Computed values

monoclinic MnTeS<sub>2</sub> (No. 10)
functional: r²SCAN+rVV10
N(E<sub>F</sub>) with SOC: 0.19 per eV per atom